Within MACE-MPA-0 (machine-learned potential), cubic AgNi4Sn (space group F-43m) is found to have a formation energy of 0.03 eV/atom.